Simulation summary

1. PF₃ on Rh(111) with 4.0 preadsorbed CO per nm², cell cross-section 1.01 nm^2: rev-vdW-DF2 shortest bond from adsorbate P to surface Rh 2.15 Å, F-P bond length within the adsorbate 1.57 Å
2. CaF2-type platinum dialuminide: RPBE (remark: not checked against measurements) Fermi surface area summed over both spins 36.3 Å⁻², mean Fermi velocity 10.6 ×10⁵ m/s, density of states at the Fermi level 0.403 states/(eV atom)
3. non-crystalline Si₃N₄ with 4.3 surface NH₂ and 4.3 surface NH per square nanometer, reaction [C11H19O2]* + HfCp(NMe2)3 → NMe2* + [C11H19O2]Hf(C5H5)(NMe2)2 (HfCp(NMe2)3 = (cyclopentadienyl)tris(dimethylamido)hafnium) at a full inhibitor layer of 2,2,6,6-tetramethyl-3,5-heptanedione (enol) (bound by Hthd + NH2* → C11H19O2* + NH3; 1.7 per nm²), less one molecule per cell,, 1.16 nm² slab cell, gas phase at 10 Pa: transition-state theory on r²SCAN+rVV10 (remark: not checked against measurements; from a constrained structure, not a true saddle; its edge-sharing tetrahedra may be unusually reactive; one patch of a glass that a learned potential made; the reference layer relaxed to a lower form; the slab has a lower form; with estimated vibrations) log10 of the prefactor of the reaction from the adsorbed state in s⁻¹ (250 °C) 10.4, log10 of the rate constant of the reaction from the adsorbed state in s⁻¹ (250 °C) -41.3
4. a-SiO₂ (4.1 OH/nm²), band of the antisymmetric C-H stretch of CH3 bonded to C (2 modes per cell) at the reacting site after the step O-H* + Si(nPr)(OMe)3 → O-Si(nPr)(OMe)2* + MeOH, supercell cross-section 1.5 nm²: rev-vdW-DF2 (remark: one small patch, and a learned potential made the glass; the product may have lower forms) mean length of the stretching bonds 1.102 Å
5. MoSn2 (space group P6222), r2SCAN structure: r²SCAN + Boltzmann transport with a constant mean free path (remark: not checked against measurements) transverse orbital magnetoresistance Δρ/ρ (averaged over three axes, with field times mean free path at 100 T nm) 2.3 %, transverse orbital magnetoresistance Δρ/ρ (averaged over three axes, with field times mean free path at 1000 T nm) 74 %, longitudinal orbital magnetoresistance Δρ/ρ (averaged over three axes, with field times mean free path at 100 T nm) 0.83 %, longitudinal orbital magnetoresistance Δρ/ρ (averaged over three axes, with field times mean free path at 1000 T nm) 17 %
6. gas-phase dissociative ionization e⁻ + Ir(Me-amd)(CO) → Ir(CO)⁺ + Me-amd + 2 e⁻, Me-amd: N,N'-dimethylacetamidinato: ωB97M-V//ωB97X-D3(BJ) (remark: not checked against measurements) thermochemical threshold energy at 0 K 11.85 eV
7. AlH₃(N(CH₃)₃)* → AlH₃* + N(CH₃)₃* on the Cu(111) surface: optB88-vdW//rev-vdW-DF2 (remark: this method puts whole depositions too far uphill) reaction energy (each species adsorbed separately) 0.35 eV
8. TiAlN₂ (space group I4₁/amd), F interstitial (Fᵢ), most stable site, F takes a site of N and pushes that atom out, F next to 2 Al and 3 Ti and 1 N, host N displaced off the lattice sites, F taken from F2 gas: RPBE on rescaled r²SCAN geometries (remark: not checked against measurements) solution energy (without zero-point energy) 1.95 eV, solution energy (with zero-point energy from r2SCAN) 1.99 eV
9. MgAg₂Zn (space group Fm-3m), DFT-r2SCAN optimised crystal structure: r²SCAN + Boltzmann transport with a constant mean free path (remark: this method missed its lab check) ordinary weak-field Hall coefficient at 295 K (negative if electron-like) 0.557 ×10⁻¹⁰ m³/C
10. L12 Al₃Lu, monocrystalline, zero surface specularity, mean over crystallographic orientations: PBEsol + a Boltzmann size-effect model (remark: not checked against measurements; its bulk resistivity comes from a calculation that missed its lab check) thin-film resistivity at 295 K (5 nm thick) 18.8 μΩ cm, thin-film resistivity at 295 K (10 nm thick) 13.4 μΩ cm, thin-film resistivity at 295 K (20 nm thick) 10.4 μΩ cm, thin-film resistivity at 295 K (50 nm thick) 8.52 μΩ cm
11. Ru₄Al₃B₂ (space group P4/mmm), DFT-r2SCAN optimised crystal structure: r²SCAN+SOC product ρλ of resistivity and mean free path (constant mean free path, along a) 30.8 ×10⁻¹⁶ Ω m², product ρλ of resistivity and mean free path (constant mean free path, along c) 14.3 ×10⁻¹⁶ Ω m², product ρλ of resistivity and mean free path (constant mean free path, from the conductivity's mean over directions) 22.2 ×10⁻¹⁶ Ω m²
12. β-gallium oxide, Co on the Ga site (Co_Ga), charge -1, spin 3/2, on the Ga site with 6 O at a mean 2.00 Å, about Cs symmetry, nucleus: Ga with 6 O at 1.89 to 2.12 Å, 3.02 Å from the atom with the most spin, mean of 2 alike: HSE (remark: the isotropic part lacks core polarization) isotropic ⁶⁹Ga hyperfine coupling a -5.03 MHz, axial ⁶⁹Ga hyperfine coupling b (A∥ = a + 2b) 0.58 MHz